First-principles data

BaNi(SO4)2 in C2/m
functional: r2SCAN+U
number of electrons in occupied 5p states per Ba atom: 6.0
Ba 5p-band center vs. VBM (occupied states): -10.63 eV
number of electrons in occupied 3d states per Ni atom: 8.2
Ni 3d-band center vs. VBM (occupied states): -2.25 eV
number of electrons in occupied 3p states per S atom: 1.2
S 3p-band center vs. VBM (occupied states): -6.33 eV

KNaHfTe3 in C2/m
functional: r2SCAN+rVV10
number of electrons in occupied 3p states per K atom: 6.0
K 3p-band center vs. VBM (occupied states): -13.93 eV
number of electrons in occupied 5d states per Hf atom: 2.6
number of electrons in occupied 5s states per Te atom: 1.8
Te 5s-band center vs. VBM (occupied states): -10.43 eV
number of electrons in occupied 5p states per Te atom: 4.8

C30H2F20O4Pt in P-1
functional: r2SCAN+rVV10
number of electrons in occupied 2p states per O atom: 4.6
O 2p-band center vs. VBM (occupied states): -5.40 eV
number of electrons in occupied 2p states per F atom: 5.0
F 2p-band center vs. VBM (occupied states): -7.12 eV

ScZrB4 in Immm
functional: DFT (r2SCAN)
number of electrons in occupied 3d states per Sc atom: 1.8
mean energy of the filled scandium 3d states measured from the Fermi level: -2.53 eV
number of electrons in occupied 4d states per Zr atom: 2.9
mean energy of the filled zirconium 4d states measured from the Fermi level: -2.93 eV
number of electrons in occupied 2p states per B atom: 2.5
mean energy of the filled boron 2p states measured from the Fermi level: -3.80 eV

Ti4NbC4 in I4/m
functional: DFT (r2SCAN)
number of electrons in occupied 3d states per Ti atom: 2.7
mean energy of the filled titanium 3d states measured from the Fermi level: -2.85 eV
number of electrons in occupied 4d states per Nb atom: 4.0
number of electrons in occupied 2p states per C atom: 3.3
mean energy of the filled carbon 2p states measured from the Fermi level: -3.40 eV

CaNi4In in F-43m
functional: DFT (r2SCAN)
number of electrons in occupied 3d states per Ni atom: 8.9
mean energy of the filled nickel 3d states measured from the Fermi level: -1.65 eV
number of electrons in occupied 5s states per In atom: 1.4
mean energy of the filled indium 5s states measured from the Fermi level: -6.17 eV
number of electrons in occupied 5p states per In atom: 2.5
mean energy of the filled indium 5p states measured from the Fermi level: -3.32 eV

BaCu2GaSe4 in I-42m
functional: DFT (r2SCAN)
number of electrons in occupied 5p states per Ba atom: 6.0
mean energy of the filled barium 5p states measured from the Fermi level: -12.47 eV
number of electrons in occupied 3d states per Cu atom: 9.7
mean energy of the filled copper 3d states measured from the Fermi level: -2.11 eV
number of electrons in occupied 4s states per Ga atom: 1.0
mean energy of the filled gallium 4s states measured from the Fermi level: -7.56 eV

Ti2FeB2 in P4/mbm
functional: DFT (r2SCAN)
number of electrons in occupied 3d states per Ti atom: 2.8
mean energy of the filled titanium 3d states measured from the Fermi level: -2.39 eV
number of electrons in occupied 3d states per Fe atom: 6.8
mean energy of the filled iron 3d states measured from the Fermi level: -1.94 eV
number of electrons in occupied 2p states per B atom: 2.7
mean energy of the filled boron 2p states measured from the Fermi level: -3.31 eV

ordered NbGa0.5Al0.5 in P2_1/m
functional: DFT (r2SCAN)
number of electrons in occupied 3p states per Al atom: 2.1
mean energy of the filled aluminum 3p states measured from the Fermi level: -3.22 eV

LaAlO3 in C2/c
functional: DFT (r2SCAN)
number of electrons in occupied 2p states per O atom: 5.0
O 2p-band center vs. VBM (occupied states): -1.64 eV

BaAl2Te4 in Cccm
functional: r2SCAN+rVV10
number of electrons in occupied 5p states per Ba atom: 6.0
Ba 5p-band center vs. VBM (occupied states): -12.87 eV
number of electrons in occupied 3p states per Al atom: 1.8
number of electrons in occupied 5s states per Te atom: 1.7
Te 5s-band center vs. VBM (occupied states): -10.23 eV
number of electrons in occupied 5p states per Te atom: 4.7

CaReN3 in C2/c
functional: DFT (r2SCAN)
number of electrons in occupied 5d states per Re atom: 4.2
Re 5d-band center vs. VBM (occupied states): -4.19 eV
number of electrons in occupied 2p states per N atom: 4.1
N 2p-band center vs. VBM (occupied states): -2.33 eV

Zr2RhAs in P21/m
functional: DFT (r2SCAN)
number of electrons in occupied 4d states per Zr atom: 3.0
mean energy of the filled zirconium 4d states measured from the Fermi level: -2.31 eV
number of electrons in occupied 4d states per Rh atom: 8.2
mean energy of the filled rhodium 4d states measured from the Fermi level: -3.05 eV
number of electrons in occupied 4s states per As atom: 1.5
mean energy of the filled arsenic 4s states measured from the Fermi level: -11.95 eV

Ni3VTe2S2 in Cmm2
functional: DFT (r2SCAN)
number of electrons in occupied 5p states per Te atom: 4.3
mean energy of the filled tellurium 5p states measured from the Fermi level: -3.46 eV
number of electrons in occupied 3p states per S atom: 4.6
mean energy of the filled sulfur 3p states measured from the Fermi level: -4.61 eV

Ti4GeBi2 in I4/mcm
functional: DFT (r2SCAN)
number of electrons in occupied 6s states per Bi atom: 1.7
mean energy of the filled bismuth 6s states measured from the Fermi level: -11.31 eV
number of electrons in occupied 6p states per Bi atom: 3.7
mean energy of the filled bismuth 6p states measured from the Fermi level: -3.01 eV

Sr2Sn3 in Immm
functional: DFT (r2SCAN)
number of electrons in occupied 5s states per Sn atom: 1.6
mean energy of the filled tin 5s states measured from the Fermi level: -7.01 eV
number of electrons in occupied 5p states per Sn atom: 3.2
mean energy of the filled tin 5p states measured from the Fermi level: -2.06 eV

ordered Hf1.5Ti0.5CAs in P3m1
functional: DFT (r2SCAN)
number of electrons in occupied 5d states per Hf atom: 2.9
number of electrons in occupied 3d states per Ti atom: 2.8
mean energy of the filled titanium 3d states measured from the Fermi level: -2.43 eV
number of electrons in occupied 2p states per C atom: 3.4
mean energy of the filled carbon 2p states measured from the Fermi level: -3.37 eV
number of electrons in occupied 4s states per As atom: 1.5

FeBr3 in R-3
functional: r2SCAN+U+rVV10
number of electrons in occupied 3d states per Fe atom: 5.9
Fe 3d-band center vs. VBM (occupied states): -5.83 eV
number of electrons in occupied 4p states per Br atom: 5.4
Br 4p-band center vs. VBM (occupied states): -1.76 eV

C12H8CoN2O6 in C2/c
functional: r2SCAN+rVV10
number of electrons in occupied 2p states per C atom: 2.4
C 2p-band center vs. VBM (occupied states): -6.19 eV
number of electrons in occupied 2p states per O atom: 4.6
O 2p-band center vs. VBM (occupied states): -4.65 eV

CoO2 in C2/m
functional: r2SCAN+U
number of electrons in occupied 3d states per Co atom: 7.0
mean energy of the filled cobalt 3d states measured from the Fermi level: -3.58 eV
number of electrons in occupied 2p states per O atom: 4.8
mean energy of the filled oxygen 2p states measured from the Fermi level: -3.76 eV

La4Ni3C5 in C2/m
functional: DFT (r2SCAN)
number of electrons in occupied 2p states per C atom: 3.1
mean energy of the filled carbon 2p states measured from the Fermi level: -4.52 eV

LaAu3Sb2 in P-1
functional: DFT (r2SCAN)
number of electrons in occupied 5d states per La atom: 2.1
mean energy of the filled lanthanum 5d states measured from the Fermi level: -3.33 eV
number of electrons in occupied 4f states per La atom: 0.2
mean energy of the filled lanthanum 4f states measured from the Fermi level: -2.18 eV
number of electrons in occupied 5d states per Au atom: 9.7
mean energy of the filled gold 5d states measured from the Fermi level: -4.97 eV

Ti3Pd4P4 in Pm
functional: DFT (r2SCAN)
number of electrons in occupied 3d states per Ti atom: 2.9
mean energy of the filled titanium 3d states measured from the Fermi level: -2.43 eV
number of electrons in occupied 4d states per Pd atom: 9.2
mean energy of the filled palladium 4d states measured from the Fermi level: -4.15 eV
number of electrons in occupied 3p states per P atom: 3.8
mean energy of the filled phosphorus 3p states measured from the Fermi level: -4.45 eV

Ba2LaAg3O6 in P4/mmm
functional: DFT (r2SCAN)
number of electrons in occupied 4d states per Ag atom: 9.4
mean energy of the filled silver 4d states measured from the Fermi level: -4.05 eV
number of electrons in occupied 5p states per Ba atom: 5.9
mean energy of the filled barium 5p states measured from the Fermi level: -12.50 eV
number of electrons in occupied 5d states per La atom: 1.2
mean energy of the filled lanthanum 5d states measured from the Fermi level: -3.93 eV